Computed values

Boltzmann equation in r2SCAN gives InSbSe4 (P2/m) (remark: without scattering by electrons) a κL,max/κL,min (r2SCAN+vdW, 300 K) of 10.86, a minimum over directions of the lattice thermal conductivity κl at 300 K from r2SCAN Boltzmann transport of 0.62 W/m·K and a κl,avg (300 K, phonon BTE, r2SCAN) of 4.30 W/m·K.